Compound, Symmetry, Theory, Result
orthorhombic Li5Mg, Amm2, r2SCAN+rVV10, density ρ 0.79 g cm⁻³; E_hull (compound itself excluded from the hull) 5 meV atom⁻¹; cohesive energy (E_coh) 1.67 eV per atom; density of states at the Fermi level 0.43 per eV per atom
(12-1)-oriented monoclinic Ag2AlGaO4 surface, P2/c, r2SCAN, VBM depth below vacuum 5.38 eV
(221)-oriented cubic IrRh3 surface, Pm-3m, r2SCAN, specific surface energy 2.61 J m-2
orthorhombic B4Nb2Ta, Immm, PBEsol, shear modulus μ 218 GPa; elastic modulus 526 GPa